DFT results

PBE gives the (10-10) face of ordered Hf0.5Zr0.5C [No. 166] (3.8 Å slab) (remark: doubtful: it includes the strain energy of another functional's geometry) a surface energy of 2.76 J/m².

LDA gives the (0001) face of MoSnSi [No. 153] (11.7 Å slab) (remark: doubtful: it includes the strain energy of another functional's geometry) a surface energy of 1.50 J/m².

MACE-MPA-0+D3(BJ) (machine-learned potential) predicts that the (11-20) face of ordered In0.5Al0.5As [No. 156] (10.4 Å slab) has a surface energy of 0.67 J/m².

Experimentally, Co (Fm-3m) has a mean surface energy of 2.282 J/m² (high temperature, near melting point). PBEsol gives the (001) face of Co (cobalt metal) [No. 227] (5.9 Å slab) a surface energy of 2.76 J/m².

LDA predicts that the (100) surface of Al5PAs4 [I-4] (4.5 Å film) (remark: doubtful: it includes the strain energy of another functional's geometry) has a surface energy of 1.12 J/m².

PBEsol+D3(BJ) predicts that the (100) face of B2Te5 [No. 87] (3.8 Å slab) (remark: doubtful: it includes the strain energy of another functional's geometry) has a surface energy of 0.63 J/m².

MACE-MPA-0 (machine-learned potential) gives the (10-10) face of Ti2CO [No. 166] (3.5 Å slab) a surface energy of 2.30 J/m².

PBE+D3 predicts that the (0001) face of α-gallia [No. 167] (6.8 Å slab) (remark: doubtful: it includes the strain energy of another functional's geometry) has a surface energy of 1.12 J/m².